Calculated properties

When the reaction SiH2Cl2(g) → SiH2Cl* + Cl* (dissociative adsorption) at two neighbouring atoms of a step's edge (bare Si and bare Si) on otherwise H-saturated Si(001)(2×1) containing SB steps without rebonding (4.73 nm² cell) is calculated with rev-vdW-DF2//r2SCAN+rVV10 (remark: not checked against measurements), the adsorption energy before reaction (negative if bound) is -0.35 eV and the reaction energy (from the separated reactants to the product) is -2.33 eV.
When the etch step (*O)2SiF2 + CF2(g) → (*O)SiF2-CF2-*O (CF2 inserting into the Si-O back bond) on (0001) face of alpha-quartz SiO₂ bearing 9.7 fluorine atoms per square nanometer (1.44 nm² cell) is calculated with HSE06-D3(BJ)//r2SCAN+rVV10 with a CCSD(T) cluster correction (remark: not checked against measurements), the adsorption energy before reaction (negative if bound) is -0.18 eV and the reaction energy (from the separated reactants to the product) is -0.24 eV.